First-principles data

PET-MAD-S 1.6 (machine-learned potential) predicts that V2N (vanadium nitride) in No. 141 has a volume per atom of 10.5 Å3/atom.
MACE-MPA-0 (machine-learned potential) gives Zn3Ga2O6 (zinc gallium oxide) in No. 160 (+1% equibiaxial strain in (0001)) a volume per atom of 11.7 Å3/atom.